Calculated properties

With a mean-field microkinetic model on r²SCAN+rVV10//rev-vdW-DF2 (worse than guessing on published processes), we obtain for thermal atomic layer deposition of Mo on Mo(111) from MoF6 and NH3, with MoF6 dosed first (doses: 10 Pa for 2 s then 100 Pa for 10 s, with 5 s purges) (remark: this model missed its lab check; saturation is unsure, as dense layers rebuild the surface; etching; that may be false, as this functional puts deposition too far uphill) a net areal density of Mo atoms added per cycle at 300 °C of -4.0 atoms/nm² and a net areal density of Mo atoms added per cycle at 400 °C of -4.0 atoms/nm². Calculations on thermal atomic layer deposition of MoSi2 from Mo(PF3)6 followed by SiH2I2 on the Mo/Si-terminated (110) surface of tetragonal MoSi2 (doses: 10 Pa for 2 s then 100 Pa for 10 s, with 5 s purges) with a mean-field microkinetic model on r²SCAN+rVV10//rev-vdW-DF2 (worse than guessing on published processes) (remark: this model missed its lab check; no growth of MoSi2; that may be false, as this functional puts deposition too far uphill) yield a net areal density of Mo atoms added per cycle at 100 °C of 0.00 atoms/nm², a net areal density of Si atoms added per cycle at 100 °C of 0.00 atoms/nm², a net areal density of Mo atoms added per cycle at 200 °C of 0.00 atoms/nm², a net areal density of Si atoms added per cycle at 200 °C of 0.00 atoms/nm², a net areal density of Mo atoms added per cycle at 300 °C of 0.00 atoms/nm² and a net areal density of Si atoms added per cycle at 300 °C of 0.00 atoms/nm². With a mean-field microkinetic model on optB88-vdW//rev-vdW-DF2 (worse than guessing on published processes), we obtain for Mo5Si3 thermal ALD with alternating MoOCl4 and SiH3CH3 pulses, MoOCl4 first, on Si-terminated Mo5Si3(110) (doses: 10 Pa for 2 s then 100 Pa for 10 s, with 5 s purges) (remark: this model missed its lab check; some by-products' volatility is assumed; saturation is unsure, as dense layers rebuild the surface; no growth of Mo5Si3, with solid C favoured; that may be false, as this functional puts deposition too far uphill) a net areal density of Mo atoms added per cycle at 100 °C of 0.00 atoms/nm², a net areal density of Si atoms added per cycle at 100 °C of 0.00 atoms/nm², a net areal density of Mo atoms added per cycle at 200 °C of 0.00 atoms/nm², a net areal density of Si atoms added per cycle at 200 °C of 0.00 atoms/nm², a net areal density of Mo atoms added per cycle at 300 °C of 0.00 atoms/nm² and a net areal density of Si atoms added per cycle at 300 °C of 0.081 atoms/nm².